First-principles data

1. monoclinic CaCl₄Mg (space group No. 12): r2SCAN+D4 me* 0.59 m_0